Calculated properties

At the PET-OMAD-S (machine-learned potential) level, YScNb₃C₄ (Cm) shows a formation energy of -0.6 eV/atom.